| compound | symmetry | theory | volumetric mass density [g cm⁻³] | ΔE vs. competing phases [meV atom⁻¹] | cohesive energy per atom [eV atom⁻¹] | DOS at the Fermi level [per eV per atom] |
|---|---|---|---|---|---|---|
| Sc2AsSe | P63/mmc | r²SCAN+rVV10 | 4.96 | -11 | 5.34 | 0.52 |
| MgPd2 | Cmcm | r²SCAN+rVV10 | 8.61 | 36 | 4.10 | 0.33 |